Calculated properties

compound	symmetry	case	functional	heat of solution of Mn [eV]	heat of solution of Mn at saturation [eV]	change of volume by one atom of Mn [Å³]
Zr2GaC	P63/mmc	dilute Mn solute	r2SCAN	1.09	1.09	1.8